Simulation summary

| Formula | Case | Method | ³³S NQCC [MHz] | Integrated spin magnetization in the atom's Voronoi volume [electrons] |
|---|---|---|---|---|
| 4H-SiC | defect pair of a carbon monovacancy and sulfur at the carbon position, 4H polytype, charge +1, spin 1/2, on the hexagonal site of C and the quasi-cubic site of C, about Cs symmetry, nucleus: S with 4 Si at 2.15 to 2.44 Å, part of the defect, 3.48 Å from the atom with the most spin | PBEsol on HSE06 geometries | 7.26 | 0.002 |